First-principles data

[r²SCAN+rVV10] vitreous Hf₂Si₂O₅N₂, reaction Si-O + HCl → Si-Cl + H-O of one molecule with one Si-O bond, one bond chosen for a low TS, 1.61 Å long, coordination 3 O + 1 N at the attacked Si and 2 Si at the leaving O, angle at that O 176° (remark: a learned potential made the glass): ΔE_ZPE (free gas + empty glass → pre-reactive complex) = 0.07 eV